{"compound": "Mo (110), bare", "system": "bis(ethylcyclopentadienyl)ruthenium adsorbed on a full inhibitor layer of bis(dimethylamino)dimethylsilane (bound by SiMe2(NMe2)2 → SiC6H17N2* + ½ H2; 2.0 per nm²), less one molecule per cell,, surface cell area 1.54 nm²", "method": "transition-state theory on r2SCAN+rVV10", "remark": "not checked against measurements; with estimated vibrations", "Ea(molecular desorption, 250 °C) in the Arrhenius rate law [eV]": 2.33, "log₁₀ of the Arrhenius prefactor for desorption of the intact molecule, in s⁻¹, at 250 °C": 18.4, "lg(k_des/s⁻¹), molecular desorption, T = 150 °C": -9.4, "lg(k_des/s⁻¹), molecular desorption, T = 250 °C": -4.1, "lg(k_des/s⁻¹), molecular desorption, T = 350 °C": -0.5}
{"compound": "amorphous SiO2 with 4.1 OH per 100 Å² of surface", "system": "reaction O-H* + HfCpCl3 → O-HfCl3* + CpH (HfCpCl3 = trichloro(cyclopentadienyl)hafnium) at a full inhibitor layer of (dimethylamino)trimethylsilane (bound by SiMe3(NMe2) + H* → SiC3H9* + C2H7N; 2.8 per nm²), less one molecule per cell,, surface cell area 1.45 nm²", "method": "r2SCAN+rVV10", "remark": "not checked against measurements; one patch of a glass that a learned potential made; the slab has a lower form", "transition-state energy referenced to the reactants at infinite separation [eV]": 0.71, "activation energy Ea referenced to the adsorbed state [eV]": 1.46, "ΔE‡ shift of the TS level by the inhibitor (inhibited − uninhibited, best site on each) [eV]": 0.73, "reaction energy before product desorption, relative to the separated reactants [eV]": -0.40, "net reaction energy with reactants and products at infinite separation [eV]": 0.09}
{"compound": "free-standing rock-salt (Fm-3m) GaN(110) slab with 12 cation layers", "system": "uncovered surfaces", "method": "one-shot HSE06 on r2SCAN+rVV10 orbitals and geometries", "remark": "not checked against measurements", "energy of the crystal that it was cut from relative to the bulk wurtzite (P63mc) phase [meV per cation]": 971.7}
{"compound": "a shorted capacitor of wurtzite Al0.67Sc0.33N (0001) between Al(111) electrodes", "system": "8 cation planes thick, ordered alloy with zigzag chains of the rarer cation, fcc Al strained to fit the film, abrupt single-domain model", "method": "LDA on r2SCAN+rVV10 geometries", "remark": "not checked against measurements; an electrode reconstructed", "out-of-plane electric field Ez inside the film (negative if antiparallel to P) [MV/cm]": 0.7}
{"compound": "wurtzite ZnO", "space_group": "P63mc, no. 186", "system": "complex of Mg replacing Zn and a missing Zn atom, charge 0, spin 1, about C1 symmetry, nucleus: Zn with 4 O at 1.94 to 2.01 Å, 2.01 Å from the atom with the most spin", "method": "HSE06 hybrid DFT", "remark": "the isotropic part lacks core polarization", "isotropic part of the zinc-67 hyperfine coupling [MHz]": -9.54, "axial component (A∥ − A_iso)/2 of the ⁶⁷Zn hyperfine tensor [MHz]": -0.91}
{"compound": "amorphous In-Ga-Zn-O (In:Ga:Zn = 3:2:1)", "system": "O atom (bonded to 2 In and 1 Ga; 3.99 Å from the defect) at an O vacancy holding one H (charge -1; as H on metal; the missing O was bonded to 3 In and 1 Ga; nearest metals Ga at 1.6 Å, In at 1.7 Å, In at 2.3 Å, In at 2.5 Å and Ga at 3.7 Å)", "method": "r2SCAN meta-GGA", "remark": "not checked against measurements; a learned potential made the glass; it may ionize in a larger cell; metals trap two of the electrons, and in HSE06 such forms are almost never as stable as charge +1; without the cell's charged background, about 0.2 eV higher per unit of positive charge; with the core hole its sign may differ", "initial-state O 1s core-level binding energy shift relative to the O average in the defect-free film [eV]": 0.58, "change in the atom's initial-state O 1s binding energy on introducing the defect [eV]": 0.04}
{"compound": "α-quartz GeO2", "space_group": "P3121, no. 152", "system": "Ga replacing Ge", "method": "HSE06 hybrid DFT", "remark": "not checked against measurements", "most positive stable charge [e]": 3, "minimum stable charge state [e]": -1}
{"compound": "amorphous In-Ga-Zn-O (In:Ga:Zn = 5:1:6)", "system": "In atom (bonded to 5 O at 2.08 to 2.18 Å), non-defective cell, melt-quench realization 2", "method": "LAK on r2SCAN geometries", "remark": "such values missed their lab check, which had only other elements; a learned potential made the glass", "C_Q(¹¹⁵In) [MHz]": 171}
{"compound": "removal of one neutral chlorine atom from gaseous ZnCl(NSi2H6)⁻ to leave Zn(NSi2H6)⁻", "method": "ωB97M-V//ωB97X-D3(BJ)", "remark": "not checked against measurements", "0 K dissociation energy [eV]": 3.45}
{"compound": "low-density amorphous InGaZnO4 (5.53 g/cm³)", "system": "O atom (bonded to 1 In, 1 Ga and 1 Zn; to 2 In, 1 Ga and 1 Zn without the defect; 3.47 Å from the defect) at an O vacancy holding two H (charge 0; as two H on metals; the missing O was bonded to 3 In and 1 Ga; nearest metals Ga at 1.9 Å, In at 2.3 Å, In at 2.4 Å, In at 2.8 Å and In at 3.6 Å)", "method": "r2SCAN meta-GGA", "remark": "not checked against measurements; a learned potential made the glass; includes a lasting rearrangement of the glass; with the core hole its sign may differ", "initial-state O 1s core-level binding energy shift relative to the O average in the defect-free film [eV]": -0.07, "change in the atom's initial-state O 1s binding energy on introducing the defect [eV]": -0.40}
{"compound": "wurtzite Al0.67Sc0.33N with Be on 8.33% of the cation sites and O on 8.33% of the anion sites", "system": "stress-free, one quasi-random Al28Sc16Be4N44O4 cell, single domain", "method": "r2SCAN+rVV10", "remark": "not checked against measurements", "e31 [C m⁻²]": -0.60, "e15 [C m⁻²]": -0.19, "e31,f [C m⁻²]": -2.09}
{"compound": "zinc-blende Si0.5Ge0.5", "system": "complex of P replacing Si and a H interstitial defect, an ordered alloy, charge +1, spin 1/2, about C3v symmetry, nucleus: P with 1 H at 1.50 Å and 3 Ge at 2.37 to 2.38 Å, part of the defect, 3.35 Å from the atom with the most spin", "method": "HSE06 hybrid DFT", "remark": "this charge is never the stable one", "net spin within the atom's Voronoi cell [electrons]": 0.201, "Ns↑ − Ns↓ in the atom's PAW sphere [electrons]": 0.021, "p contribution to the site's PAW-sphere spin magnetisation [electrons]": 0.128, "atomic d spin population ρd (PAW sphere) [electrons]": -0.001}